Computed values

Nb solute at the (101̄3)[12̄10] symmetrical tilt grain boundary in hcp Ru, A = 0.67 nm² per solute by RPBE (remark: the same calculation in r2SCAN missed its lab check) -> energy change on moving the solute from a substitutional site in bulk Ru to the most stable segregation site -0.54 eV